Computed values

CaScCuSe3 (Cmcm), Cu-site Pt, sublattice concentration 1/6 by SevenNet-0 (machine-learned potential) -> substitution energy 0.2 eV
V2CS (R-3m), S-site P, sublattice concentration 1/7 by TM (remark: doubtful: it includes the strain energy of another functional's geometry) -> substitution energy 0.7 eV
RuNi2Al3 (P-3m1), Al-site Si (next to 6 Ni and 2 Ru), sublattice concentration 1/18 by BEEF-vdW -> substitution energy 0.4 eV
CaPdBN (P4/nmm), Ca-site Ba, sublattice concentration 1/16 by r2SCAN -> substitution energy 1.2 eV
pyrite-type PdSe2, Pd-site Lu, sublattice concentration 1/8 by HSE06 -> substitution energy -2.8 eV
Ti4Co (I4/m), Co-site Ir, sublattice concentration 1/5 by AM05 (remark: doubtful: it includes the strain energy of another functional's geometry) -> substitution energy -1.3 eV
BaMgAu2Ga (I-4m2), Au-site In, sublattice concentration 1/10 by optB86b-vdW (remark: doubtful: it includes the strain energy of another functional's geometry) -> substitution energy 0.8 eV
NbCo4Cu (F-43m), Co-site Ir, sublattice concentration 1/16 by vdW-DF (remark: doubtful: it includes the strain energy of another functional's geometry) -> substitution energy -0.2 eV
wurtzite-derived Mg2PN3, P-site Bi, sublattice concentration 1/8 by HSE06 (remark: doubtful: it includes the strain energy of another functional's geometry) -> substitution energy 7.5 eV
FeCo3PtNi3 (R-3m), Fe-site Al, sublattice concentration 1/4 by MACE-MPA-0 (machine-learned potential) -> substitution energy -1.1 eV
HfZr5N6 (P-6m2), Sc substituting for Zr (site 1 of 3), 1 in 20 by HSE06 (remark: doubtful) -> substitution energy -0.1 eV
ordered Sr0.75Ca0.25Ag (P4/mmm), Ag-site Pb, sublattice concentration 1/16 by r2SCAN -> substitution energy -1.1 eV